DFT results

Within r2SCAN+rVV10, I4/mmm HfH2(112) on Pm-3m Ca3SnO(100) (remark: this method failed a lab check: work of separation) is found to have a W_sep of 1.34 J/m². Within r2SCAN+rVV10 with HSE06 band edges, the cubic RbAu(100)/tetragonal LiOH(001) interface is found to have a valence band offset ΔE_v (positive if lower in the substrate) of 4.88 eV and a conduction band offset ΔE_c (positive if lower in the substrate) of -1.13 eV. Within r2SCAN+rVV10, α-Ta(100) covered by rhombohedral LaAlO₃(011̄2) (remark: this method missed its lab check) is found to have a bulk static dielectric constant of the film material along the film normal of 25.7 and a bulk electronic dielectric constant of the film material normal to the interface of 4.44. the orthorhombic BaCu₂S₂(101)/trigonal La₂O₂Se(0001) interface was studied in r2SCAN+rVV10 with HSE06 band edges, where its valence band offset ΔE_v (positive if lower in the substrate) equals 1.28 eV and its conduction band offset ΔE_c (positive if lower in the substrate) equals 0.05 eV. Within r²SCAN, the Mo₂C/InGaAs₂(110) contact is found to have an interfacial energy of 1.51 J/m². ferroelectric orthorhombic HfO₂(110) covered by cubic YPt₃(110) was studied in r2SCAN+rVV10, where its d_min (film–substrate) equals 2.04 angstrom and its interface dipole barrier equals 0.81 eV. Within r2SCAN with hybrid band edges, an amorphous Si₀.₈In₀.₂O₁.₉ gate dielectric on 4H-SiC (remark: a learned potential made the glass; this method failed a lab check: barrier for electrons) is found to have a conduction band offset ΔE_c (positive if lower in the semiconductor) of 0.949 eV. Measurements on Au on SiC (4H) find a Schottky barrier for electrons of 1.8 eV ((0001) face, n-type, as-deposited contact, C-V). Au(001) on SiC(110) (zinc blende structure) was studied in r2SCAN+rVV10 with HSE06 band edges, where its electron barrier height equals 0.68 eV. Within r²SCAN, V5Si3 on SiGe(001) is found to have an interfacial energy of 1.71 J/m². the interface between crystalline Cu and amorphous HfSiO₄, with 7 O/nm² at the interface was studied in r²SCAN (remark: a learned potential made the glass), where its Φ_m of the separated electrode equals 5.335 eV and its unrelaxed work of adhesion equals 1.756 J/m². Within r2SCAN+rVV10 with HSE06 band edges, CoAl(110) in contact with BaF₂(110) is found to have an electron barrier height of 2.88 eV. Within r²SCAN, substitutional Si on the Ga site at the Pt(001)/GaAs(001) interface (1.56×10¹⁴ cm⁻²) (remark: the reference site may not be converged; a lone dopant may differ; an idealized interface; this method failed its lab check on Si and Ge) is found to have an E_seg (relative to bulk GaAs) of -1.85 eV.